First-principles data

With HISS, we obtain for a C dangling bond back-bonded to three Si atoms near the interface of SiO2 on the polar faces of 4H-SiC (model 4) (1.0 Å into the 4H-SiC from its (000-1) carbon-face interface with SiO2 (interface 2)) (remark: one site in one model; shallow levels aren't counted) an equilibrium defect charge at EF − EV = 0, referenced to the 4H-SiC valence band of 0.00 e and a q(EF = EC), 4H-SiC of -1 e.